Simulation summary

- Al2PSb [P-4m2]: PBE0 computed Eg (direct) 1.898 eV
- Au2NiSn3 [R-3c]: SevenNet-0 (machine-learned potential) (remark: without LO-TO splitting) top zone-centre optical mode 166 1/cm